formula; symmetry; case; theory; remark; result
monoclinic HfO₂; -; Be at the Hf position (BeHf), charge -1, spin 1/2, about C1 symmetry, nucleus: Hf with 7 O at 2.03 to 2.20 Å, 2.19 Å from the atom with the most spin; HSE; this charge is never the stable one; "net spin on the atom (in its Voronoi cell) -0.013 electrons; net s spin on the atom (in its PAW sphere) -0.001 electrons; net p spin on the atom (in its PAW sphere) -0.001 electrons; net d spin on the atom (in its PAW sphere) -0.013 electrons"
diamond-cubic Ge; Fd-3m; C on Ge's site next to N on Ge's site, at the measured lattice, charge 0, spin 1/2, about C3v symmetry, nucleus: Ge with 4 Ge at 2.44 to 2.45 Å, 6.4 Å from the atom with the most spin, mean of 3 alike; HSE; -; "net spin on the atom (in its Voronoi cell) 0.007 electrons; net s spin on the atom (in its PAW sphere) 0.001 electrons; net p spin on the atom (in its PAW sphere) 0.004 electrons"
diamond cubic Si; #227; Ga substitutional next to an Au substitutional (GaSi–AuSi), charge 0, spin 1, about C3v symmetry, nucleus: Au with 3 Si at 2.42 Å and 1 Ga at 2.66 Å, part of the defect and with the most spin; r2SCAN on HSE06 geometries; the ground state is unsure; net spin on the atom (in its Voronoi cell) 0.314 electrons
4H-SiC; #186; Re at the Si position (ReSi), 4H polytype, charge +2, spin 1/2, on the quasi-cubic site of Si, about C1 symmetry, nucleus: Re with 4 C at 1.94 to 1.95 Å, part of the defect and with the most spin; r2SCAN on HSE06 geometries; -; net spin on the atom (in its Voronoi cell) 0.684 electrons
cubic Y2O3; Ia-3; N on O's site next to a vacancy of O, charge 0, spin 1/2, about C1 symmetry, nucleus: Y with 5 O at 2.22 to 2.30 Å, with the most spin; PBEsol on HSE06 geometries; -; net spin on the atom (in its Voronoi cell) 0.223 electrons
ordered Hf₀.₅Zr₀.₅O₂; #7; W at the Hf position next to Ga at the Hf position (WHf–GaHf), polar orthorhombic phase, Hf and Zr in alternate (001) planes, charge -1, spin 1, about C1 symmetry, nucleus: Zr with 7 O at 2.08 to 2.29 Å, 3.38 Å from the atom with the most spin; PBEsol on HSE06 geometries; -; net spin on the atom (in its Voronoi cell) 0.012 electrons
ZB GaAs; -; Na at the Ga position (NaGa), charge -1, spin 1/2, about C3v symmetry, nucleus: As with 3 Ga at 2.44 Å and 1 Na at 2.68 Å, with the most spin; r2SCAN on HSE06 geometries; -; net spin on the atom (in its Voronoi cell) 0.490 electrons
rutile SnO₂; #136; Cd at the Sn position (CdSn), charge +1, spin 3/2, about C1 symmetry, nucleus: Sn with 6 O at 1.99 to 2.11 Å, 2.11 Å from the atom with the most spin; HSE; -; "net spin on the atom (in its Voronoi cell) -0.007 electrons; net s spin on the atom (in its PAW sphere) -0.004 electrons; net p spin on the atom (in its PAW sphere) -0.007 electrons; net d spin on the atom (in its PAW sphere) -0.003 electrons; net f spin on the atom (in its PAW sphere) 0.001 electrons"
hexagonal La₂O₃; -; Si at the La position (SiLa), charge 0, spin 1/2, about Cs symmetry, nucleus: La with 7 O at 2.33 to 2.76 Å, 3.86 Å from the atom with the most spin, mean of 2 alike; PBEsol on HSE06 geometries; "this charge is never the stable one; probably depends on the cell's size"; net spin on the atom (in its Voronoi cell) 0.008 electrons
monoclinic ZrO2; P21/c; F on O's site next to Y on Zr's site, charge -1, spin 1/2, on the O site with 3 Zr at a mean 2.09 Å, about C1 symmetry, nucleus: Zr with 7 O at 2.06 to 2.25 Å, 3.4 Å from the atom with the most spin; r2SCAN on HSE06 geometries; -; net spin on the atom (in its Voronoi cell) 0.039 electrons
β-Si₃N₄; #176; interstitial Rh (Rhᵢ), charge -2, spin 1/2, about C3h symmetry, nucleus: Si with 4 N at 1.72 to 1.74 Å, 6.05 Å from the atom with the most spin, mean of 6 alike; DD-PBE0 on HSE06 geometries; this charge is never the stable one; net spin on the atom (in its Voronoi cell) 0.001 electrons
wurtzite GaN; -; K at the Ga position (KGa), charge 0, spin 1, about Cs symmetry, nucleus: K with 5 N at 2.35 to 3.05 Å, part of the defect, 2.35 Å from the atom with the most spin; PBEsol on HSE06 geometries; -; net spin on the atom (in its Voronoi cell) 0.080 electrons
zinc-blende InP; F-43m; Cd on In's site next to Cd on In's site, charge -1, spin 1/2, about C2v symmetry, nucleus: P with 2 In at 2.52 Å and 2 Cd at 2.60 Å, with the most spin; DD-PBE0 on HSE06 geometries; probably depends on the cell's size; net spin on the atom (in its Voronoi cell) 0.249 electrons
alpha-quartz SiO2; P3221; C on Si's site next to Zr on Si's site, charge -1, spin 1/2, about C1 symmetry, nucleus: Si with 4 O at 1.61 to 1.63 Å, 2.57 Å from the atom with the most spin; HSE; a lower, rearranged state exists; "net spin on the atom (in its Voronoi cell) 0.001 electrons; net s spin on the atom (in its PAW sphere) 0.001 electrons; net p spin on the atom (in its PAW sphere) 0.001 electrons; net d spin on the atom (in its PAW sphere) 0.001 electrons"
zinc-blende Si₀.₅Ge₀.₅; -; Ta at the Si position (TaSi), an ordered alloy, charge 0, spin 1/2, about D2d symmetry, nucleus: Si with 4 Ge at 2.39 to 2.40 Å, 7.87 Å from the atom with the most spin, mean of 8 alike; HSE; -; net spin on the atom (in its Voronoi cell) 0.001 electrons
α-Al₂O₃; #167; Si at the Al position next to Ca at the Al position (SiAl–CaAl), charge +1, spin 1/2, about C1 symmetry, nucleus: Si with 6 O at 1.80 to 1.84 Å, part of the defect, 5.28 Å from the atom with the most spin; PBEsol on HSE06 geometries; -; net spin on the atom (in its Voronoi cell) 0.000 electrons
B1 MgO; -; Mn at the Mg position (MnMg), charge +2, spin 3/2, about Oh symmetry, nucleus: Mn with 6 O at 1.93 Å, part of the defect and with the most spin; PBEsol on HSE06 geometries; -; net spin on the atom (in its Voronoi cell) 2.736 electrons
wurtzite AlN; #186; S at the N position next to B at the Al position (SN–BAl), charge 0, spin 1/2, about Cs symmetry, nucleus: Al with 4 N at 1.90 to 1.93 Å, 3.12 Å from the atom with the most spin, mean of 2 alike; PBEsol on HSE06 geometries; this charge is never the stable one; net spin on the atom (in its Voronoi cell) 0.017 electrons
c-BN; -; Cr at the B position (CrB), charge +1, spin 1, about Td symmetry, nucleus: Cr with 4 N at 1.77 Å, part of the defect and with the most spin; DD-PBE0 on HSE06 geometries; -; net spin on the atom (in its Voronoi cell) 1.955 electrons
wurtzite ZnO; P63mc; Ag on Zn's site next to F on O's site, charge +1, spin 1/2, about Cs symmetry, nucleus: Ag with 3 O at 2.05 to 2.14 Å, part of the defect and with the most spin; DD-PBE0 on HSE06 geometries; -; net spin on the atom (in its Voronoi cell) 0.422 electrons
zircon-type HfSiO₄; -; Cu at the Hf position (CuHf), charge +1, spin 2, about C1 symmetry, nucleus: Hf with 8 O at 2.07 to 2.28 Å, 3.88 Å from the atom with the most spin; DD-PBE0 on HSE06 geometries; a lower, rearranged state exists; net spin on the atom (in its Voronoi cell) -0.011 electrons
rutile GeO2; P42/mnm; As on Ge's site next to Si on Ge's site, charge 0, spin 1/2, about C2v symmetry, nucleus: Ge with 6 O at 1.87 to 1.92 Å, 2.93 Å from the atom with the most spin; HSE; this charge is never the stable one; "net spin on the atom (in its Voronoi cell) 0.007 electrons; net s spin on the atom (in its PAW sphere) 0.006 electrons; net p spin on the atom (in its PAW sphere) -0.001 electrons; net d spin on the atom (in its PAW sphere) 0.002 electrons"
zinc-blende GaP; -; O at the P position next to N at the P position (OP–NP), charge 0, spin 1/2, about Cs symmetry, nucleus: Ga with 1 N at 2.05 Å and 2 P at 2.43 Å, with the most spin; HSE; -; "net spin on the atom (in its Voronoi cell) 0.421 electrons; net s spin on the atom (in its PAW sphere) 0.147 electrons; net p spin on the atom (in its PAW sphere) 0.180 electrons; net d spin on the atom (in its PAW sphere) 0.005 electrons"